compound  space group  case  method  remark  electronic density of states near the Fermi level (within about 0.4 eV) [states/eV per atom]
MgZr2Pt2  P4/mbm  neutral Zr vacancy, 30-atom cell  DFT-PBEsol  -  0.711
Ba3LaSn2O9  P-3m1  -  DFT-HSE06  -  0.634
tetragonal HfTi$_{4}$N$_{5}$  I4/mmm, #139  Zr incorporated on the Hf sublattice, 1 in 5  DFT-HSE06  -  0.334
Ti5Mo3C2N2  C2  B substituting for C (next to 3 Mo and 3 Ti), 1 in 6  DFT-r2SCAN  -  0.583
tetragonal Y$_{4}$Rh$_{3}$Pd  P4/mmm, #123  neutral Rh-site vacancy (site 2 of 3), 32-atom cell  DFT-r2SCAN  -  0.522
cubic Fr$_{2}$KAgF$_{6}$  Fm$\bar{3}$m, #225  neutral F self-interstitial, 30-atom cell  SG4  -  0.684
cubic Laves phase NbCo$_{2}$  -  Cr incorporated on the Co sublattice, 1 in 16  DFT-r2SCAN  -  1.366
tetragonal LaRhAsO  P4/nmm, #129  -  r2SCAN+SOC  -  0.460
tetragonal Ta$_{2}$Co  I4/mcm, #140  Ir incorporated on the Co sublattice, 1 in 8  HSEsol  -  0.632
monoclinic HfNbS$_{2}$Te$_{2}$  Cm, #8  -  r2SCAN+rVV10  doubtful: the average over energy may be far from the value at the Fermi level itself, and can even change the other way  0.456
tetragonal Pt$_{4}$Au$_{5}$  I4/mmm, #139  neutral H interstitial defect, 27-atom cell  SG4  -  0.725
HfRhAl  Pnma  In substituting for Al, 1 in 8  DFT-HSE06  -  0.346